{"compound": "CuFePd", "space_group": "Imm2", "method": "DFT (r2SCAN)", "largest local moment [Bohr magnetons]": 3.25, "μ_0M [T]": 1.04, "unsigned degree of spin polarisation at E_F [%]": 46, "FM stabilisation energy against the most favourable competing order [meV per magnetic atom]": 100}